Calculated properties

r2SCAN meta-GGA gives the 11 O atoms (those within 4 Å of the defect) at an O vacancy (charge +2; the missing O was bonded to 3 Ga; nearest metals Ga at 2.1 Å, Ga at 2.1 Å, Ga at 2.6 Å, Ga at 2.8 Å and Zn at 2.9 Å) in amorphous Ga-Zn oxide (Ga:Zn = 2:1) (remark: not checked against measurements; a learned potential made the glass; without the cell's charged background, about 0.2 eV higher per unit of positive charge) a mean initial-state O 1s binding-energy shift (relative to the same atoms without the defect) of 0.23 eV.
r2SCAN meta-GGA gives the 13 non-hydroxyl O atoms (those within 4 Å of the defect) at interstitial H (charge +1; as a hydroxyl; nearest metals Ga at 2.4 Å, Ga at 2.4 Å, Ga at 2.8 Å, Zn at 2.9 Å and Ga at 3.0 Å) in amorphous Ga-Zn oxide (Ga:Zn = 5:1) (remark: not checked against measurements; a learned potential made the glass; without the cell's charged background, about 0.2 eV higher per unit of positive charge) a mean initial-state O 1s binding-energy shift (relative to the same atoms without the defect) of 0.11 eV.